crystal & system & functional & remark & nearest-neighbor distance from the molecule's Hf to surface Pt [Å] & nearest-neighbor distance from the molecule's I to surface Pt [Å] & largest Hf-I bond stretch on adsorption [%] & net Bader charge of the adsorbed molecule [e] \\
\hline
clean Pt(111) & HfI4 adsorbed, 1.07 nm² periodic slab model & r²SCAN+rVV10 & its electronic state is in doubt & 2.58 & 2.67 & 16 & 1.00 \\